- Na2AuSb [Cmcm]: HSE06 with spin-orbit coupling excess of the least direct gap over the band gap by HSE06 with spin-orbit coupling 0.06 eV, narrowing of HSE06's band gap by spin-orbit coupling 0.12 eV
- monoclinic Li2 Mg1 S4 Sn1 [Pc]: HSE06 with spin-orbit coupling excess of the least direct gap over the band gap by HSE06 with spin-orbit coupling 0.00 eV, narrowing of HSE06's band gap by spin-orbit coupling 0.02 eV
- trigonal Ge2 Sb2 Se3 Te2 [P-3m1]: HSE06 with spin-orbit coupling excess of the least direct gap over the band gap by HSE06 with spin-orbit coupling 0.00 eV, narrowing of HSE06's band gap by spin-orbit coupling 0.16 eV
- cubic thallium(I) orthovanadate [I-43m]: HSE06 with spin-orbit coupling excess of the least direct gap over the band gap by HSE06 with spin-orbit coupling 0.29 eV, narrowing of HSE06's band gap by spin-orbit coupling 0.45 eV
- tetragonal Ac1 Nb1 O4 [I4_1/a]: HSE06 with spin-orbit coupling excess of the least direct gap over the band gap by HSE06 with spin-orbit coupling 0.06 eV, narrowing of HSE06's band gap by spin-orbit coupling 0.04 eV
- KThTa2N5 [P4/mmm]: HSE06 with spin-orbit coupling excess of the least direct gap over the band gap by HSE06 with spin-orbit coupling 0.32 eV, narrowing of HSE06's band gap by spin-orbit coupling 0.02 eV
- orthorhombic Ba1 Ca1 Sn1 [Pnma]: HSE06 with spin-orbit coupling excess of the least direct gap over the band gap by HSE06 with spin-orbit coupling 0.05 eV, narrowing of HSE06's band gap by spin-orbit coupling 0.06 eV
- K4Te2(CO3) [P-6m2]: HSE06 with spin-orbit coupling excess of the least direct gap over the band gap by HSE06 with spin-orbit coupling 0.00 eV, narrowing of HSE06's band gap by spin-orbit coupling 0.25 eV
- cubic Ba3 Br3 Ir1 [Pm-3m]: HSE06 with spin-orbit coupling excess of the least direct gap over the band gap by HSE06 with spin-orbit coupling 0.00 eV, narrowing of HSE06's band gap by spin-orbit coupling 0.49 eV
- RbBiP2S6 [P21]: HSE06 with spin-orbit coupling excess of the least direct gap over the band gap by HSE06 with spin-orbit coupling 0.12 eV, narrowing of HSE06's band gap by spin-orbit coupling 0.78 eV
- Tl2HgSiTe4 [I-42m]: HSE06 with spin-orbit coupling excess of the least direct gap over the band gap by HSE06 with spin-orbit coupling 0.01 eV, narrowing of HSE06's band gap by spin-orbit coupling 0.11 eV
- rhombohedral Lu3 P3 S2 Zn2 [R3m]: HSE06 with spin-orbit coupling excess of the least direct gap over the band gap by HSE06 with spin-orbit coupling 1.35 eV, narrowing of HSE06's band gap by spin-orbit coupling 0.05 eV
- monoclinic La1 S4 Si1 Tl1 [P2_1/m]: HSE06 with spin-orbit coupling excess of the least direct gap over the band gap by HSE06 with spin-orbit coupling 0.04 eV, narrowing of HSE06's band gap by spin-orbit coupling 0.06 eV
- monoclinic Mo1 O6 Ra2 Sr1 [C2/m]: HSE06 with spin-orbit coupling excess of the least direct gap over the band gap by HSE06 with spin-orbit coupling 0.02 eV, narrowing of HSE06's band gap by spin-orbit coupling 0.00 eV
- Na2BeSnS4 [Pc]: HSE06 with spin-orbit coupling excess of the least direct gap over the band gap by HSE06 with spin-orbit coupling 0.00 eV, narrowing of HSE06's band gap by spin-orbit coupling 0.01 eV
- hexagonal Ba1 Bi1 Na1 [P-62m]: HSE06 with spin-orbit coupling excess of the least direct gap over the band gap by HSE06 with spin-orbit coupling 0.00 eV, narrowing of HSE06's band gap by spin-orbit coupling 0.45 eV
- orthorhombic O7 S1 Se1 Th1 [Pmn2_1]: HSE06 with spin-orbit coupling excess of the least direct gap over the band gap by HSE06 with spin-orbit coupling 0.00 eV, narrowing of HSE06's band gap by spin-orbit coupling 0.00 eV
- SrGaGeH [P3m1]: HSE06 with spin-orbit coupling excess of the least direct gap over the band gap by HSE06 with spin-orbit coupling 0.28 eV, narrowing of HSE06's band gap by spin-orbit coupling 0.09 eV
- hexagonal Na1 Se2 Ta1 [P-6m2]: HSE06 with spin-orbit coupling excess of the least direct gap over the band gap by HSE06 with spin-orbit coupling 0.72 eV, narrowing of HSE06's band gap by spin-orbit coupling 0.15 eV
- tetragonal Bi1 Ca1 H1 Sr1 [P4/nmm]: HSE06 with spin-orbit coupling excess of the least direct gap over the band gap by HSE06 with spin-orbit coupling 0.53 eV, narrowing of HSE06's band gap by spin-orbit coupling 0.38 eV
- tetragonal Bi1 Ca1 I1 O2 [I4mm]: HSE06 with spin-orbit coupling excess of the least direct gap over the band gap by HSE06 with spin-orbit coupling 0.18 eV, narrowing of HSE06's band gap by spin-orbit coupling 0.47 eV
- orthorhombic ordered CsBa0.5Sr0.5Bi [Pmn2_1]: HSE06 with spin-orbit coupling excess of the least direct gap over the band gap by HSE06 with spin-orbit coupling 0.00 eV, narrowing of HSE06's band gap by spin-orbit coupling 0.33 eV
- orthorhombic In1 Li3 Si2 Zn1 [Pmm2]: HSE06 with spin-orbit coupling excess of the least direct gap over the band gap by HSE06 with spin-orbit coupling 0.30 eV, narrowing of HSE06's band gap by spin-orbit coupling 0.01 eV
- rhombohedral Ba1 Bi2 Na4 [R-3m]: HSE06 with spin-orbit coupling excess of the least direct gap over the band gap by HSE06 with spin-orbit coupling 0.00 eV, narrowing of HSE06's band gap by spin-orbit coupling 0.55 eV
- Li4NbSe2Cl3 [R3m]: HSE06 with spin-orbit coupling excess of the least direct gap over the band gap by HSE06 with spin-orbit coupling 0.00 eV, narrowing of HSE06's band gap by spin-orbit coupling 0.10 eV
- tetragonal As3 Cs1 Zn4 [P4/mmm]: HSE06 with spin-orbit coupling excess of the least direct gap over the band gap by HSE06 with spin-orbit coupling 0.00 eV, narrowing of HSE06's band gap by spin-orbit coupling 0.11 eV
- beta-BaZn2As2 [I4/mmm]: HSE06 with spin-orbit coupling excess of the least direct gap over the band gap by HSE06 with spin-orbit coupling 0.48 eV, narrowing of HSE06's band gap by spin-orbit coupling 0.06 eV
- tetragonal Al2 Pb1 Te4 [P4/nbm]: HSE06 with spin-orbit coupling excess of the least direct gap over the band gap by HSE06 with spin-orbit coupling 0.24 eV, narrowing of HSE06's band gap by spin-orbit coupling 0.27 eV
- monoclinic ordered TaI3.5Br0.5 [Cm]: HSE06 with spin-orbit coupling excess of the least direct gap over the band gap by HSE06 with spin-orbit coupling 0.00 eV, narrowing of HSE06's band gap by spin-orbit coupling 0.20 eV
- rhombohedral As2 Ca1 Cu2 Mg1 [R-3m]: HSE06 with spin-orbit coupling excess of the least direct gap over the band gap by HSE06 with spin-orbit coupling 0.59 eV, narrowing of HSE06's band gap by spin-orbit coupling 0.05 eV